Computed values

Formula	Space group	Case	Functional	Half the trace of the surface stress tensor (tensile positive) [N/m]
HoH2 (holmium dihydride)	No. 225	(100)-oriented surface, terminated by a half-occupied layer of Ho over 2 H	DFT-r2SCAN	0.5
Sn2Nb2O7	C2/m	(001) surface, ending in half a plane of Sn over O	DFT-r2SCAN	-0.3
Fe3Ir8 (113) surface	No. 12	terminated by Fe3Ir8 over Fe3Ir8	DFT-r2SCAN	3.6
CaMg2Pt	Pnma	(100) surface, ending in 2 Mg over Pt	DFT-r2SCAN	0.1
Ba7Ir6O19	C2/m	(201) surface, ending in BaO over Ir	DFT-r2SCAN	0.3
SrCu2(SeO3)2Cl2	P21	(001) surface, ending in Cu over SeO2Cl	DFT-r2SCAN	-0.4
TlSn2Br5	I4/mcm	(101) surface, ending in half a plane of Br over Br and Sn	r²SCAN+rVV10	0.1
η-MgZn2 (10-10) surface	-	terminated by a half-occupied layer of Zn over 2 Zn and Mg2Zn	DFT-r2SCAN	1.9